r²SCAN0 gives hexagonal close-packed thulium (remark: 4f moments left out) a site-resolved spin magnetic moment of Tm of 0.40 μB. In experiments on Tm (P63/mmc), the ordered moment is 7 μB (hexagonal, for Tm, neutron diffraction).
LDA+U gives rocksalt thulium(II) telluride in #225 (4f electrons treated as valence) a site-resolved spin magnetic moment of Tm of 1.01 μB.